Simulation summary

1. CdGa4As4S [R3m, No. 160]: r2SCAN electronic dielectric constant 10.3, ionic contribution to the dielectric constant 2.56, refractive index 3.21, Δn 0.099, sub-bandgap reflectance 0.276, α_e 41.9 Å³ per formula unit
2. Li4Ta3NbO12 [R3, No. 146]: r2SCAN (remark: signs depend on the cell's orientation) piezoelectric stress constant (e11) 0.03 C/m2, piezoelectric stress constant (e14) 0.04 C/m2, piezoelectric stress constant (e15) -3.31 C/m2, piezoelectric stress constant (e22) 2.33 C/m2, piezoelectric stress constant (e31) -0.17 C/m2, piezoelectric stress constant (e33) -1.77 C/m2
3. gray Se: r2SCAN+rVV10 average second-order on-site IFC of Se atoms 105 N/m
4. C2H7GdO8S [P-1, No. 2]: r2SCAN+rVV10 √⟨u_a²⟩ of S at 298 K 0.074 angstrom, rms vibrational amplitude of S in the b direction at 298 K 0.094 angstrom, 298 K rms displacement ⟨u_c²⟩^(1/2) of sulfur atoms 0.089 angstrom
5. AlWO4 [C2/m, No. 12], absolute temperature 600 K: r2SCAN+U phonon frequency below which 50% of the heat is carried 101 1/cm, phonon frequency below which 90% of the heat is carried 337 1/cm
6. InAl7N8 [Cm, No. 8], holes: HSE06 with spin–orbit coupling thermopower S with 1e+18 carriers/cm³ at 900 K 836 uV/K, thermopower S with 1e+19 carriers/cm³ at 900 K 638 uV/K, thermopower S with 1e+20 carriers/cm³ at 900 K 440 uV/K, thermopower S with 1e+21 carriers/cm³ at 900 K 246 uV/K
7. SrBiO3 [P21/c], electrons: HSE06 with spin–orbit coupling thermopower S with 1e+18 carriers/cm³ at 600 K -478 uV/K, thermopower S with 1e+19 carriers/cm³ at 600 K -286 uV/K, thermopower S with 1e+20 carriers/cm³ at 600 K -140 uV/K, thermopower S with 1e+21 carriers/cm³ at 600 K -63 uV/K
8. Ba2LaTaO6 [C2/m, No. 12], holes: HSE06 with spin–orbit coupling peak τ-scaled power factor σS²/τ at 300 K 25 ×10¹⁰ W/(m K² s), peak τ-scaled power factor σS²/τ at 600 K 38 ×10¹⁰ W/(m K² s), peak τ-scaled power factor σS²/τ at 900 K 44 ×10¹⁰ W/(m K² s)